First-principles data

- Y2SSe2 [Immm]: TASK electron effective mass m* 0.50 m_0
- Rb2LiOCl [P4/mmm]: MS0 electron effective mass m* 0.44 m_0
- ZrTeS4 [P2/m]: MVS (remark: doubtful) electron effective mass m* 0.66 m_0
- Mg4ZnSe5 [R3m]: TASK electron effective mass m* 0.26 m_0
- SrCdO2 [Pnma]: rMGGAC electron effective mass m* 0.31 m_0
- Ga2GeS [I-42d]: DFT-r2SCAN electron effective mass m* 0.09 m_0
- Ruddlesden–Popper Cs3Cd2Cl7: DFT-PBEsol electron effective mass m* 0.43 m_0
- Ag3Sb11 [Cm]: HSEsol electron effective mass m* 0.25 m_0
- FeAs2O [Pmc21]: r2SCAN+rVV10 electron effective mass m* 0.51 m_0
- AgHg2AlTe4 [I-42m]: DFT-r2SCAN electron effective mass m* 0.05 m_0
- ordered ZnS0.6Te0.4 [I-4m2]: DFT-r2SCAN electron effective mass m* 0.16 m_0
- CaMg5As4 [P-3m1]: mBEEF electron effective mass m* 0.38 m_0
- CuCNO [P63mc]: TASK electron effective mass m* 0.68 m_0
- La3O4Br [P4/mmm]: SG4 electron effective mass m* 0.49 m_0
- CdGa4Sb4Te [R3m]: DFT-r2SCAN electron effective mass m* 0.02 m_0
- InGaAlP3 [P63mc]: DFT-r2SCAN electron effective mass m* 0.32 m_0